| compound | case | theory | remark | energy change on moving Lu from the film's middle to the site, negative if favorable [eV per Lu] |
|---|---|---|---|---|
| polar o-phase (Pca21) ZrO2 (001) film with 6 layers of metal ions and vacuum on both sides | polar direction c, 1×2 lateral cell, positive face capped with 2 OH⁻ and negative face with 2 H⁺, 2 Lu atoms on the Zr sublattice and 1 vacant O site per 53 Å² cell, dopants confined to the outermost cation layer of the negative-polarity face | PBEsol on r2SCAN+rVV10 geometries | the same calculation in r2SCAN+rVV10 missed its lab check; the doped film is only metastable with the dopants in the middle; includes a rearrangement of a face with the dopants in the middle | -0.101 |